SnCdCu2O4 (P-3m1), (0001) biaxial strain, ε = +1.5% by DFT-PBEsol → electron spin polarization in an energy window around EF -37.14 %, largest on-site spin moment 0.178 μ_B, E_strained − E_unstrained 2.085 meV/atom, direction-averaged in-plane stress σip (positive for tension) 1.722 GPa
Fe2Ba2OS2F2 (I4/mmm) by DFT-PBEsol (remark: doubtful) → electron spin polarization in an energy window around EF -56.11 %
MgCr4S8 (R3m), +3% uniaxial strain along [11-20] by DFT-PBE → electron spin polarization in an energy window around EF 88.92 %, largest on-site spin moment 2.783 μ_B, E_strained − E_unstrained 3.834 meV/atom, uniaxial tensile stress (negative in compression) 2.096 GPa
V2NbO6 (P-3m1) by DFT-PBE → electron spin polarization in an energy window around EF 100 %
Co2Fe3O5 (R-3m) by DFT-PBEsol (remark: doubtful) → electron spin polarization in an energy window around EF -87.86 %
NbVO4 (Cmmm) by DFT-PBEsol (remark: doubtful: differences from other cells or methods may come from unequal k-meshes, smearings or other settings) → electron spin polarization in an energy window around EF 82.52 %
magnetite (Fe3O4) by DFT-r2SCAN (remark: doubtful: the average over energy may be far from the value at the Fermi level itself, and can even change the other way) → electron spin polarization in an energy window around EF -79.02 %
MoLu2N2O2 (P-6m2) by DFT-PBEsol (remark: doubtful) → electron spin polarization in an energy window around EF 6.16 %
Cu4Co3Ni (P4/mmm) by DFT-PBE → electron spin polarization in an energy window around EF -65.19 %, largest on-site spin moment 1.776 μ_B
AlMnLa2O6 (P4/mmm), external pressure of 5 GPa by DFT (LDA) (remark: doubtful) → electron spin polarization in an energy window around EF -8.69 %, largest on-site spin moment 3.381 μ_B
Al6Co7Ti4 (Im-3m) by DFT-PBEsol (remark: doubtful) → electron spin polarization in an energy window around EF -24.92 %
Co4CaO8 (R-3m), +1% uniaxial deformation along [0001] by DFT-PBE (remark: doubtful: the average over energy may be far from the value at the Fermi level itself, and can even change the other way) → electron spin polarization in an energy window around EF -62.20 %
Lu2FeCoC2 (Pmmm), +2.4% biaxial strain in the (100) plane, other dimensions held by DFT-PBEsol → electron spin polarization in an energy window around EF -30.67 %, largest on-site spin moment 1.270 μ_B, direction-averaged in-plane stress σip (positive for tension) 8.285 GPa
VSSe, sheet by DFT-PBEsol → electron spin polarization in an energy window around EF 1.12 %
Ni2Co4Fe3Si3 (P-3m1) by AM05 → electron spin polarization in an energy window around EF -52.62 %, largest on-site spin moment 2.735 μ_B
Cr3SnO8 (C2/m), +2.25% biaxial strain in the (001) plane by DFT (LDA) (remark: doubtful: the average over energy may be far from the value at the Fermi level itself, and can even change the other way) → electron spin polarization in an energy window around EF 88.87 %
RuTiSrBaO6 (P4mm), (110) plane strained biaxially by -2.25%, remaining dimensions unchanged by vdW-DF2 (remark: doubtful) → electron spin polarization in an energy window around EF 9.07 %, largest on-site spin moment 0.239 μ_B
CrRb2F6 (Fm-3m) by revTPSS → electron spin polarization in an energy window around EF 100 %, largest on-site spin moment 1.923 μ_B
Pb2TiBeSr (P4/nmm), (001) biaxial strain, ε = +0.75% by DFT-PBEsol → electron spin polarization in an energy window around EF -8.22 %
IrZrSr3O7 (I4mm) by DFT-PBEsol → electron spin polarization in an energy window around EF -8.35 %
IrCo2 (C2/c) by DFT-PBE → electron spin polarization in an energy window around EF -1.33 %, largest on-site spin moment 1.555 μ_B
FeCl2 (P42/mnm) by DFT-PBE (remark: not the ground state) → electron spin polarization in an energy window around EF -100 %, largest on-site spin moment 3.490 μ_B [experimental value: FeCl2 (hexagonal, R-3m): ordered moment = 4.4 μB (for Fe, neutron diffraction)]
CoPS3 (C2) by rVV10 (remark: not the ground state) → electron spin polarization in an energy window around EF 4.36 %
NiPt2Fe (P4/mmm), (110) biaxial strain, ε = +1% by DFT-PBEsol → electron spin polarization in an energy window around EF -52.41 %, largest on-site spin moment 3.210 μ_B, E_strained − E_unstrained 3.177 meV/atom, direction-averaged in-plane stress σip (positive for tension) 4.503 GPa